We ran mBEEF on a Pb_Ga center (next to 6 Ga and 6 Ta) in trigonal Ta3MoGa2C2 in P3m1 (1 in 8) and found that its density of electronic states g(E) within roughly 0.4 eV on either side of the Fermi level is 0.420 states/eV per atom.